Simulation summary

Within r2SCAN meta-GGA, CaRu<sub>4</sub>Si<sub>2</sub> (space group Cmmm) is found to have a mean ε2 over 800–2500 nm (interband only, no Drude term) of 31. Within r2SCAN meta-GGA, the 237Np Mössbauer effect in Np<sub>2</sub>Mo<sub>3</sub>Si<sub>4</sub> (space group P2<sub>1</sub>/c) is found to have a Np IS vs. NpAl<sub>2</sub> of -1 mm/s.